bcc rubidium, under 1.5 GPa by DFT (r2SCAN) -> density of states within about 0.2 eV of the Fermi level 0.804 states/eV per atom, mean Fermi velocity 7.526 10⁵ m/s, Drude plasma energy (mean over directions) 4.152 eV, resistivity times mean free path, ρλ (mean over directions) 21.55 10⁻¹⁶ Ω m²; vs lab value: Rb (Im-3m) at ambient pressure: plasma energy = 3.65 eV (from optical plasma edge, core polarisation neglected)
beta-brass (CuZn) (Pm-3m), -1% biaxial strain in the (111) plane by DFT (r2SCAN) -> density of states within about 0.2 eV of the Fermi level 0.231 states/eV per atom, mean Fermi velocity 13.47 10⁵ m/s, Drude plasma energy (mean over directions) 9.953 eV, Drude plasma energy (in the basal plane) 9.970 eV, Drude plasma energy (along c) 9.919 eV, resistivity times mean free path, ρλ (mean over directions) 7.034 10⁻¹⁶ Ω m²
tetragonal LaC2 (I4/mmm) by DFT (r2SCAN) -> density of states within about 0.2 eV of the Fermi level 0.315 states/eV per atom, mean Fermi velocity 7.709 10⁵ m/s, Drude plasma energy (mean over directions) 5.873 eV, Drude plasma energy (in the basal plane) 5.383 eV, Drude plasma energy (along c) 6.747 eV, resistivity times mean free path, ρλ (mean over directions) 12.47 10⁻¹⁶ Ω m²
B2 RuSc (Pm-3m), ε_biax = -1% in the (001) plane by DFT (PBE) -> density of states within about 0.2 eV of the Fermi level 0.926 states/eV per atom, mean Fermi velocity 5.179 10⁵ m/s, energy relative to the unstrained cell 2.588 meV/atom, mean in-plane stress, positive in tension -2.608 GPa